Within detailed balance with unit sticking on rev-vdW-DF2, AlBr2I adsorbate on Al3Ti(110), Al-terminated (remark: this method missed its lab check on binding energies) is found to have a log10 of the desorption rate constant in s⁻¹ (200 °C) of -6.1, a log10 of the desorption rate constant in s⁻¹ (300 °C) of -2.1 and a log10 of the desorption rate constant in s⁻¹ (400 °C) of 0.7.

Within LAK on r2SCAN geometries, an O atom (bonded to 3 Ga; 3.55 Å from the defect) at interstitial H (charge +1; as a hydroxyl; nearest metals Ga at 2.4 Å, Zn at 2.4 Å, Ga at 2.6 Å, Ga at 3.1 Å and Ga at 3.2 Å) in amorphous Ga-Zn oxide (Ga:Zn = 5:1) (remark: such values missed their lab check; a learned potential made the glass) is found to have a quadrupole coupling C_Q of ¹⁷O of 5.76 MHz.

gaseous MnBr(CO)5 (name: bromopentacarbonylmanganese) was studied in PBE0-D3(BJ)//ωB97X-D3(BJ) (remark: not checked against measurements; the double hybrid and the other functionals disagree), where its vertical ionization energy equals 8.65 eV and its vertical electron affinity equals 0.69 eV.

Within LAK ΔSCF on r2SCAN geometries, an In atom (neighbours O at 2.11, 2.13, 2.16 and 2.22 Å; H at 1.83 Å; nearest metal In at 3.19 Å; 1.83 Å from the defect) at interstitial H (charge -1; as H on metal; nearest metals In at 1.8 Å, In at 2.2 Å, In at 2.8 Å, In at 3.4 Å and In at 3.5 Å) in amorphous In2O3 (remark: not checked against measurements; a learned potential made the glass; usually not the lowest form at this charge; without the cell's charged background, about 0.2 eV higher per unit of positive charge) is found to have a core-level In 3d binding-energy shift (relative to its element's mean in the defect-free film) of -0.07 eV.

nitrogen atom in an interstitial hole at the Σ5 (210)[001] symmetric tilt coincidence-site-lattice boundary in CsCl-structure RuAl (most stable interstitial site, one solute atom per 1.19 nm²) was studied in r2SCAN meta-GGA (remark: not checked against measurements), where its segregation energy from an interstitial site in bulk RuAl (negative if bound) equals -0.13 eV.

Within LC-ωPBE-D3(BJ)/SMD//B3LYP-D4, the aqueous cleavage of the Ti-O bond of Ti(OH)2F-OTi(OH)3 (a cluster model of TiO2) by H3PO4 (3 further explicit waters, etchant at 1 mol/L, a path on which the metal first binds the new group) (remark: this method missed its lab check; no saddle was found, so a constrained structure stands in for it; includes the metal's uptake of water; the metal may hold too few waters; forms with a further bridge, which can be much lower, were left out) is found to have a Gibbs energy of the third transition state relative to the separated reactants (Ti-O breaks, 25 °C) of 8.1 kJ/mol.

Within r2SCAN+rVV10, an inhibitor layer of phenylphosphonic acid (bound by PhPO3H2 → PC6H6O3* + ½ H2) on W (110), bare (1.48 nm² cell, 0.7 molecules per nm²) is found to have a work function of 4.16 eV.

Within r2SCAN+rVV10, a top Hf atom (originally bonded to 6 F) carrying 1 Cl (the surface has 1 F fewer) on amorphous HfF4 (1.39 nm² cell) (remark: one site of one small amorphous model) is found to have a Bader charge of the Hf atom of 2.80 e, an outward displacement of the Hf atom of 0.00 Å, a length of the Hf atom's shortest bond to the surface of 2.06 Å and a number of the Hf atom's remaining bonds to the surface of 4.

Within HSE06 hybrid DFT, a vacancy of O in θ-Al2O3 in C2/m (in its lowest form at each charge) (remark: the supercell may bias an open shell's anisotropy; not checked against measurements) is found to have a lowest principal value of the elastic dipole (positive if it expands the crystal) (charge -1, Fermi level at the valence band top) of -2.9 eV, a middle principal value of the elastic dipole (positive if it expands the crystal) (charge -1, Fermi level at the valence band top) of 1.6 eV and a highest principal value of the elastic dipole (positive if it expands the crystal) (charge -1, Fermi level at the valence band top) of 5.4 eV.

adsorbed H atom on Br-precovered Mo(110), Br precoverage 6.2 × 10¹⁴ cm⁻² (1.12 nm² cell) was studied in r2SCAN+rVV10//rev-vdW-DF2 (remark: the same calculation in rev-vdW-DF2 missed its lab check on clean surfaces), where its formation energy (against H2(g)) equals -0.76 eV and its change in adsorption energy from the clean surface (positive if weaker) equals 0.05 eV.

Within optB88-vdW//r2SCAN+rVV10, the reaction [C11H19O2]* + Ru(tmm)(CO)3 → [C11H19O2]Ru(tmm)(CO)2* + CO (Ru(tmm)(CO)3 = tricarbonyl(trimethylenemethane)ruthenium) at a full inhibitor layer of 2,2,6,6-tetramethyl-3,5-heptanedione (enol) (bound by Hthd + OH* → C11H19O2* + H2O; 1.4 per nm²) on amorphous SiO2 with 4.1 OH per 100 Å² of surface (1.45 nm² cell) (remark: not checked against measurements; an unconfirmed saddle; one patch of a glass that a learned potential made; the reference layer relaxed to a lower form; the slab has a lower form) is found to have a transition-state energy (relative to the separated reactants) of 1.66 eV and an activation barrier (from the adsorbed state) of 2.41 eV.

Within rev-vdW-DF2//r2SCAN+rVV10, the etch step *Hf + *OH + HF(g) → *Hf-F + H2O(g) (HF turning OH into H2O) on aminated monoclinic HfO2(001), with 3.8 bridging NH2 and 3.8 bridging OH per nm² (1.06 nm² cell) (remark: not checked against measurements; other bonds change too; the surface is metastable, as it has a lower form) is found to have a reverse barrier (from the adsorbed products) of 0.25 eV and an overall barrier (largest rise from any state to a later one, desorption included) of 0.27 eV.

C15 Al2Ca in Fd-3m, #227 (r2SCAN structure) was studied in HSE06 hybrid DFT, where its product ρλ of resistivity and mean free path (constant mean free path) equals 11.5 ×10⁻¹⁶ Ω m².

O3 adsorbed on the clean La2O3(0001) surface of the hexagonal phase (coverage 0.83 per nm², intact) was studied in rev-vdW-DF2//r2SCAN+rVV10, where its adsorption energy (negative if bound) equals -0.92 eV.

the splitting of surface-bound CH3CH(CH)NCHCH into surface-bound CH3C(CH)NCHCH and one hydrogen adatom on the nickel/silicon-terminated (010) face of NiSi (b the shortest axis, c the longest) was studied in r2SCAN+rVV10//rev-vdW-DF2 (remark: not checked against measurements), where its reaction energy (each species adsorbed separately) equals -0.27 eV.

A Zn atom (neighbours O at 1.97, 2.01, 2.02 and 2.03 Å; H at 1.74 Å; nearest metal Zn at 2.86 Å; 1.74 Å from the defect) at interstitial H (charge 0; as H on metal; nearest metals Zn at 1.7 Å, Zn at 1.8 Å, Zn at 2.5 Å, Zn at 2.8 Å and Zn at 2.8 Å) in amorphous In-Zn mixed oxide with a molar In-to-Zn ratio of 1:3 was studied in LAK on r2SCAN geometries (remark: a learned potential made the glass; the structure isn't a minimum in HSE06; the isotropic part lacks core polarization; this form is never the stable one in HSE06), where its isotropic ⁶⁷Zn hyperfine coupling equals -46.5 MHz, its principal ⁶⁷Zn hyperfine value (smallest in size) equals -30.6 MHz, its principal ⁶⁷Zn hyperfine value (middle in size) equals -46.2 MHz and its principal ⁶⁷Zn hyperfine value (largest in size) equals -62.7 MHz.